Calculated properties

| Compound | Space group | Case | Method | Remark | Result |
|---|---|---|---|---|---|
| BeZn4Se3Te2 | Imm2 | - | PBEsol | - | volume 23.3 Å³ per atom |
| Fe2In3Mn | Cmmm | - | PBEsol | - | longitudinal speed of sound in a polycrystal 4.460 km/s; transverse speed of sound in a polycrystal 2.340 km/s; elastic Debye temperature 309.1 K |
| K2Sn2TeSe5 | P1 | - | PBEsol | doubtful: it relaxed to a cell whose proportions differ from the given one's by over 8% | static permittivity 15.3 |
| AlHO2 | R3m | - | PBEsol on HSE06 bands + spin-orbit coupling | - | electron mobility at 300 K (mean over directions) 108.0 cm²/(V s); electron mobility at 300 K (in the basal plane) 122.3 cm²/(V s); electron mobility at 300 K (along c) 79.37 cm²/(V s) |
| Al2InP3 | P6_322 | - | SCAN | doubtful: it includes the strain energy of another functional's geometry | energy of formation -0.21 eV per atom |
| Au3Ni | P4/mmm | -3% biaxial strain in the (001) plane | rev-vdW-DF2 | - | density of states within about 0.2 eV of the Fermi level 0.617 states/eV per atom; mean Fermi velocity 5.104 10⁵ m/s |
| BaH2Pd | R-3m | - | PBEsol | - | bulk modulus 31 GPa |
| Nb3WMo4 | P4/mmm | - | r2SCAN+SOC | - | volume 16.5 Å³ per atom |
| Rb2Cd2F4BrCl | I4mm | at 2 GPa | PBE0 | - | calculated band gap 5.09 eV |
| CNNb2Ta2 | Pm | - | PET-OMAD-S (machine-learned potential) | - | lowest optical phonon at the zone centre (negative if imaginary) 116.8 cm⁻¹ |
| CdAlPS | R3m | - | LDA | - | calculated smallest direct gap 1.784 eV |
| 4H-silver | P6_3/mmc | +2% biaxial strain in the (0001) plane | GFN1-xTB (tight binding) | without LO-TO splitting | top optical phonon 173 cm⁻¹ |
| MoPZr | P-62m | - | PBEsol+SOC | - | density of states within about 0.2 eV of the Fermi level 0.422 states/eV per atom |
| MoPt2-type Pt2W | - | +3% biaxial strain in the (001) plane | PBEsol+SOC | - | density of states within about 0.2 eV of the Fermi level 0.582 states/eV per atom; mean Fermi velocity 5.029 10⁵ m/s |
| YGaSi2 | P4/mmm | - | PBEsol | - | bulk modulus 88 GPa |
| Ti2TaNbN4 | I4/mmm | - | HISS+SOC | - | volume 9.9 Å³ per atom |